Calculated properties

HSE06 gives SrVF₆ [R3̄m] (FM) a magnetic moment of 0.12 μB per atom.